DFT results

otherwise hydrogen-covered silicon (001)-(2×1) surface, reaction SiH4(g) → SiH3* + H* (dissociative adsorption) at the two atoms of one dimer (bare Si and bare Si), 2.36 nm² surface cell by HSE06-D3(BJ)//r²SCAN+rVV10 with a ωB97M-V cluster correction (remark: r2SCAN+rVV10 missed its lab check on barriers) -> transition-state energy relative to the adsorbed state 0.33 eV, apparent activation energy (TS relative to the separated reactants) -0.03 eV, activation energy for the back reaction 2.35 eV, ΔE‡_overall, largest rise from any state to a subsequent one 0.33 eV
amorphous SiO2 with a surface OH concentration of 4.1 per nm², reaction O-H* + SiMe3(OMe) → O-SiMe3* + MeOH (first ligand exchange), 1.45 nm² surface cell by RPBE//r²SCAN+rVV10 (remark: r2SCAN+rVV10 missed its lab check on barriers; one patch of a glass that a learned potential made) -> transition-state energy relative to the adsorbed state 1.34 eV, apparent activation energy (TS relative to the separated reactants) 1.44 eV, ΔE‡_rev (adsorbed products) 1.38 eV, overall activation energy, largest rise from any state to a later one, with desorption included 1.44 eV